In-Ga-O in the amorphous phase (In:Ga at. ratio 3:1), O atom (bonded to 2 In and 1 Ga; 3.01 Å from the defect) at an O vacancy (charge +2; the missing O was bonded to 3 In and 1 Ga; nearest metals In at 2.4 Å, In at 2.4 Å, In at 2.7 Å, Ga at 3.0 Å and Ga at 3.5 Å) by DFT (r2SCAN) (remark: such values missed their lab check; a learned potential made the glass; includes a lasting rearrangement of the glass) → C_Q (e²qQ/h) of ¹⁷O 5.19 MHz, quadrupolar asymmetry 0.72